First-principles data

Calculations on the splitting of surface-bound SiHCl<sub>3</sub> into surface-bound SiHCl<sub>2</sub> and one chlorine adatom on the Si termination of C54-TiSi<sub>2</sub>(111) precovered with CH<sub>3</sub>CH(CH<sub>3</sub>)O at an areal density of 4.4 nm⁻² (cell cross-section 1.36 nm^2) with r2SCAN+rVV10//rev-vdW-DF2 (remark: the same calculation in rev-vdW-DF2 missed its lab check on clean surfaces' barriers; the surface itself rearranges; the layer rearranges into a higher form than its reference, and a lower one may exist; an adsorbed state may be short-lived; the layer has a lower arrangement that the search missed; counts from the reactant's rearranged layer; the search may have missed a lower arrangement of the layer; the barrier may be too low, as DFT didn't follow the whole path; a lower path may have been missed) yield a reverse activation barrier from the separately adsorbed products of 1.03 eV. With PBEsol on r2SCAN+rVV10 geometries, we obtain for Zr-doped rock-salt MgO (1 Zr replacing Mg, 1 Mg vacancy, 16 formula units) (stress-free I4/mmm structure, most stable ordering found, pseudocubic frame with a ≤ b ≤ c) (remark: not checked against measurements) a mean Born effective charge of O along a of -2.03 e, a mean Born effective charge of O along b of -2.03 e and a mean Born effective charge of O along c of -2.02 e. Calculations on CH<sub>3</sub>CH<sub>2</sub>I* → CH<sub>3</sub>CHI* + H* on Ir(111) already carrying 7.8 × 10¹⁴ Cl adatoms/cm² (cell cross-section 1.03 nm^2) with rev-vdW-DF2 (remark: this method missed its lab check on clean surfaces' barriers; the barrier may be too high, as the path starts above the reactants' lowest state; the layer rearranges into a higher form than its reference, and a lower one may exist; the search may have missed a lower arrangement of the layer) yield an activation barrier from the adsorbed reactant of 1.50 eV, a reverse activation barrier from the separately adsorbed products of 0.79 eV, an energy of the transition state relative to the gas-phase reactant of 1.03 eV and an energy of the transition state less that on the clean surface, both relative to the gas of 1.40 eV. With rev-vdW-DF2, we obtain for an ordered monolayer of the phosphonic acid C12H24F3O3P (R-PO(OH)2 → RPO3H* + H*, R = 12,12,12-trifluorododecyl, H* on a surface anion) on uncovered (110) surface of SnO<sub>2</sub> with the rutile structure (packing density 4.66 molecules/nm², 2 per supercell) (remark: this kind of calculation missed its lab check; sensitive to the slab's thickness; such changes were mostly too negative; not every molecule is bonded to the surface) a change in work function on coating (the step in the vacuum level, with no band bending) of -0.25 eV. Calculations on a Zn atom (with a share of the trapped electrons; neighbours O at 1.99, 2.01 and 2.09 Å; nearest metal Ga at 2.40 Å; 1.73 Å from the defect) at an O vacancy (charge 0; the missing O was bonded to 1 Ga and 3 Zn; nearest metals Ga at 1.4 Å, Zn at 1.7 Å, Zn at 2.0 Å, Zn at 2.3 Å and Zn at 3.4 Å) in amorphous Ga-Zn mixed oxide with a molar Ga-to-Zn ratio of 1:5 with LAK ΔSCF on r2SCAN geometries (remark: not checked against measurements; a learned potential made the glass) yield a core-level Zn 2p binding-energy shift (relative to its element's mean in the defect-free film) of -0.01 eV. Calculations on the electrode reaction [WO<sub>2</sub>Cl(OH)<sub>3</sub>]²⁻ + H⁺ + e⁻ = [WOCl(OH)<sub>4</sub>]²⁻ (aq) with LC-ωPBE-D3(BJ)/SMD//B3LYP-D4 with no outer waters (remark: the same calculation in ωB97M-V/SMD missed its lab check; the method's mean absolute error on like measurements is 0.44 V) yield a standard reduction potential vs SHE of -0.46 V. With DFT-LDA, we obtain for an α-In<sub>2</sub>Se<sub>3</sub>-structured AlInS<sub>2</sub>Se monolayer ordered S-Al-Se-In-S from its bottom face (relaxation started from the polar configuration with the tetrahedral metal site below the octahedral one) (remark: not checked against measurements; another form is lower than the polar one) a lattice constant of 3.744 Å, a thickness between its outer atomic planes of 6.22 Å, a height of the middle anion above the metals' mean of 0.266 Å, an out-of-plane 2D polarization (positive upward) of -15.20 pC/m and an electrostatic potential step (vacuum above minus below) of -1.717 V. Calculations on the surface reaction CH<sub>2</sub>C(O)O_ads → CHC(O)O_ads + H_ads on single-crystal Rh(100) with optB88-vdW//rev-vdW-DF2 (remark: not checked against measurements) yield a reaction energy (each species adsorbed separately) of 0.22 eV. Calculations on a Ga atom (neighbours O at 1.83, 1.84, 1.85 and 1.86 Å; nearest metal Ga at 2.99 Å; 4.79 Å from the defect) at an O vacancy holding one H (charge 0; as H on metal; the missing O was bonded to 1 Ga and 3 Zn; nearest metals Zn at 1.8 Å, Ga at 1.9 Å, Zn at 1.9 Å, Zn at 2.0 Å and Zn at 3.7 Å) in amorphous Ga-Zn oxide (Ga:Zn = 1:1) with r²SCAN (remark: not checked against measurements; a learned potential made the glass; it may ionize in a larger cell; this method's Ga and In couplings were 30 to 70% too small in two measured radicals; the isotropic part lacks core polarization; this form is never the stable one in HSE06) yield an isotropic ⁶⁹Ga hyperfine coupling of 83.7 MHz, a principal ⁶⁹Ga hyperfine value (smallest in size) of 81.2 MHz, a principal ⁶⁹Ga hyperfine value (middle in size) of 81.6 MHz and a principal ⁶⁹Ga hyperfine value (largest in size) of 88.3 MHz. Calculations on an N atom (bonded to C and W) of intact adsorbed W(NtBu)2(NMe2)2 on bare β-Si3N4(0001) (coverage 0.67 per nm²) with HSE06 ΔSCF on r2SCAN+rVV10 geometries (remark: its lab check passed, but had no case like this; the surface is metastable, as it has a lower form; partly dissociated, with a bond stretched by over 18%; less sure, as electrons probably drifted into a level that the hole pulls down) yield a core-level N 1s binding energy (from the vacuum level of the adsorbate-free surface, calibrated to one measured line) of 403.42 eV and a core-level N 1s binding-energy shift (relative to the substrate's own line) of 0.77 eV. With r2SCAN+rVV10, we obtain for a wurtzite ZnO (0001) slab model (space group P63mc, 10 cation layers, no substrate) ((2×2) surface cell, OH⁻ on the positive face and H⁺ on the negative face, 2 of each added per 36 Å²) (remark: not checked against measurements) a surface stress along the cell's 6.46 Å edge (positive if tensile) of 1.35 N/m, a surface stress perpendicular to the cell's 6.46 Å edge (positive if tensile) of 1.21 N/m and a magnitude of the shear surface stress along the cell's 6.46 Å edge of 0.02 N/m. With r2SCAN+rVV10, we obtain for a surface O atom (bonded to Ge, and to Si of the adsorbate; level with the adsorbate-free surface's top heavy atom) beside the adsorbed product of the step O-H* + Si2Cl6 → O-Si(SiCl3)Cl2* + HCl (SiCl3 = trichlorosilyl) on germanium (100) surface (2×1) whose dimers each carry one hydrogen atom and one OH group, with all the groups on the same side of the row (surface coverage 0.78 nm⁻²) (remark: the product may have lower forms) a bond length O-Ge of 1.82 Å and a bond length O-Si (to the adsorbate) of 1.59 Å. Calculations on Ag<sub>Al</sub> in cubic ordered AlSb<sub>0.75</sub>As<sub>0.25</sub> (P-43m) (ordered alloy) with HSE yield an emission width at 300 K (electron capture at charge -1) of 0.21 eV. Calculations on a freestanding (110) thin film (t = 1.27 nm) of tetragonal Al-Zr compound Al<sub>3</sub>Zr (I4/mmm) (D0_23, 9 layers, both faces aluminum-terminated) with r²SCAN yield a density of states at the Fermi level of 0.265 states/(eV atom). With HSE, we obtain for a Ga dangling bond (backed by three N) with added H near the interface of Si3N4 on the polar faces of GaN (0.6 Å into the GaN from interface 1, the Ga face, (0001), of GaN against Si3N4) (remark: one site in one model; a lower structure may be missing; not checked against measurements) a binding energy (positive if bound) relative to interstitial H 4.9 Å into the GaN (Fermi level at mid-gap of GaN) of 0.26 eV. Calculations on the protonolysis reaction B(CH<sub>3</sub>)(NH<sub>2</sub>)<sub>2</sub>(g) + NH<sub>3</sub>(g) → B(NH<sub>2</sub>)<sub>3</sub>(g) + CH<sub>4</sub>(g) with ωB97X-D3(BJ) yield a reaction entropy at 298 K and 1 bar of 3.2 J/(mol K) and a zero-point contribution to the reaction enthalpy of -4.2 kJ/mol. Calculations on an In atom (bonded to 6 O at 2.04 to 2.49 Å) in amorphous In-Zn mixed oxide with a molar In-to-Zn ratio of 5:1 (pristine, quenched model 7) with LAK on r2SCAN geometries (remark: such values missed their lab check, which had only other elements; a learned potential made the glass) yield a quadrupole coupling C_Q of ¹¹⁵In of -290 MHz. With PBEsol on HSE06 geometries, we obtain for the N<sub>O</sub>-Al<sub>Zr</sub> complex in ordered Hf<sub>0.5</sub>Zr<sub>0.5</sub>O<sub>2</sub> (Pc) (polar orthorhombic phase, Hf and Zr in alternate (001) planes, charge +3, spin 1/2, on the O site with 1 Hf and 2 Zr at a mean 2.11 Å, about C1 symmetry, nucleus: Zr with 7 O at 2.09 to 2.30 Å, 3.01 Å from the atom with the most spin) a quadrupole coupling eQVzz/h of ⁹¹Zr of 21.6 MHz and a net spin on the atom (in its Voronoi cell) of 0.004 electrons. Calculations on the (11-20) surface of Ni2Al3 (P-3m1) (D513 structure, 16.0 Å slab, relaxed in the 1×1 cell, cut between atomic planes 2.00 Å apart, with Ni and Al outermost on both sides, for the Al atom 2.05 Å below the outermost atom) with r²SCAN yield an outward displacement from the bulk site of -0.01 Å, a lateral displacement from the bulk site of 0.00 Å, a Bader charge of 1.86 e and a shortest Al-Ni distance of 2.357 Å. Calculations on Cl<sub>N</sub> in c-BN (charge state 0, 1×10²⁰ defects per cm³) with HSE06 (partly with r2SCAN force constants) + T-matrix and Boltzmann transport (remark: the same calculation in r2SCAN missed its lab check; from a small supercell, whose images affect the defect strongly) yield a lattice thermal conductivity at 200 K of 798 W/(m K), a lattice thermal conductivity at 400 K of 296 W/(m K) and a lattice thermal conductivity at 600 K of 235 W/(m K). With r2SCAN + T-matrix and Boltzmann transport, we obtain for Ir on Ga's site in β-Ga2O3 (C2/m) (octahedral Ga site, neutral, 1e20 defects/cm³) (remark: this method missed its lab check) a mean phonon-defect scattering rate (1.5 THz) of 1.9 ns⁻¹, a mean phonon-defect scattering rate (2 THz) of 6.5 ns⁻¹, a mean phonon-defect scattering rate (3 THz) of 20 ns⁻¹, a mean phonon-defect scattering rate (4 THz) of 31 ns⁻¹ and a mean phonon-defect scattering rate (6 THz) of 37 ns⁻¹. Calculations on an O atom (bonded to 2 In and 2 Zn at 1.91 to 2.20 Å) in non-crystalline In–Ga–Zn oxide with [In]:[Ga]:[Zn] = 3:1:1 (pristine, quenched model 8) with r2SCAN with semicore states (remark: such values missed their lab check; a learned potential made the glass) yield a quadrupole coupling C_Q of ¹⁷O of 2.74 MHz. Calculations on the reaction Si-O + HF → Si-F + H-O of one molecule with one Si-O bond in amorphous La2Si2O7 (at one 1.63 Å bond picked for a low transition state, with the attacked Si bonded to 4 O, and the leaving O to 1 Si and 2 La at angles of 94° and 133° to the bond) with PBE0-D3(BJ) on r2SCAN+rVV10 geometries (remark: a learned potential made the glass) yield a calculated gap of the cell at Γ (before the molecule comes) of 6.96 eV. With RPBE on rescaled r2SCAN geometries, we obtain for interstitial O in MoSi2 (I4/mmm) (under 1 bar each of H2O and H2, if no compound forms) (remark: not checked against measurements) a log10 of the solubility in O atoms per host atom (100 °C) of -51.4, a log10 of the solubility in O atoms per host atom (400 °C) of -29.5 and a log10 of the solubility in O atoms per host atom (800 °C) of -19.1. Calculations on the reaction CNH2* → NH2* + C* on Al/Cu-terminated η2-CuAl(001) (axes b < c < a) with harmonic transition-state theory on RPBE//rev-vdW-DF2 yield a log10 of the forward rate constant in s⁻¹ (200 °C) of 6.4, a log10 of the forward rate constant in s⁻¹ (300 °C) of 7.7, a log10 of the forward rate constant in s⁻¹ (400 °C) of 8.6 and a log10 of the backward rate constant in s⁻¹ (300 °C, per site at unit coverages) of -1.6. With optB86b-vdW on r2SCAN geometries, we obtain for interstitial Mn diffusion in orthorhombic Mo<sub>2</sub>C (molybdenum carbide) (Pbcn) (a < c < b) a magnetic moment of Mn (in the lowest state) of 0.4 μB. Calculations on a Cl atom (bonded to 3 F, and to O of the surface) of intact adsorbed ClF3 on bare monoclinic HfO2(-111) (coverage 0.76 per nm²) with r2SCAN+rVV10 (remark: at best metastable, as a reacted form is lower) yield a shortest bond length Cl-F of 1.73 Å, a longest bond length Cl-F of 1.93 Å, a bond length Cl-O (to the surface) of 1.91 Å and a height above the adsorbate-free surface's top heavy atom of 1.4 Å. With r2SCAN+rVV10//rev-vdW-DF2, we obtain for SiH<sub>3</sub> on Mo(110) in the presence of preadsorbed acac (2.3 ligands/nm²) (1.75 nm² cell, acac: acetylacetonate) (remark: the same calculation in rev-vdW-DF2 missed its lab check on clean surfaces; the layer has a lower arrangement that the search missed) a formation energy (against SiH4(g) and H2(g)) of -2.22 eV. With transition-state theory with Eckart tunneling on PBE0-D3(BJ)//ωB97X-D3(BJ), we obtain for the gas-phase oxidative addition TaHCp2 + NH3 → TaH2(NH2)Cp2 (remark: the same calculation in ωB97M-V missed its lab check on rates; needs a change of spin, so may be far slower; another path, which needs no crossing of spins, may set the rate; may be far slower at low pressure; strong spin-orbit coupling is left out) a log10 of the rate constant in cm³ molecule⁻¹ s⁻¹ (100 °C, singlet path, high-pressure limit) of -17.5, a log10 of the rate constant in cm³ molecule⁻¹ s⁻¹ (200 °C, singlet path, high-pressure limit) of -16.8, a log10 of the rate constant in cm³ molecule⁻¹ s⁻¹ (300 °C, singlet path, high-pressure limit) of -16.2 and a log10 of the rate constant in cm³ molecule⁻¹ s⁻¹ (400 °C, singlet path, high-pressure limit) of -15.8. Calculations on Cl on Sb's site in zinc-blende GaSb (F-43m) (charge +2) with r²SCAN yield a displacement of Cl from the lattice site of 0.29 Å. Calculations on interstitial O near the interface of amorphous HfO2 on amorphous In2O3 (1.1 Å into the amorphous In2O3 from interface 2, bonded to 2 In + 1 O at charge +2, bonded to 1 Hf + 3 In at charge -2) with HSE (remark: one site in one model; includes a wider rearrangement of the stack; the defect moves or rebonds away from this site; not converged with the cell's size; this method missed its lab check) yield an effective correlation energy U (charge -1) of -1.01 eV. With r²SCAN, we obtain for a Ga atom (with a share of the trapped electrons; neighbours O at 1.89, 1.92 and 2.00 Å; nearest metal Zn at 2.60 Å; 1.37 Å from the defect) at an O vacancy holding one H (charge -1; as H on metal; the missing O was bonded to 2 Ga and 1 Zn; nearest metals Ga at 1.4 Å, Zn at 1.9 Å, Ga at 2.3 Å, Ga at 3.0 Å and Zn at 3.4 Å) in InGaZnO<sub>4</sub> in the amorphous state (remark: such values missed their lab check; a learned potential made the glass; it may ionize in a larger cell; metals trap two of the electrons, and in HSE06 such forms are almost never as stable as charge +1) a quadrupole coupling C_Q of ⁷¹Ga of -18.4 MHz and a field-gradient asymmetry η of 0.39.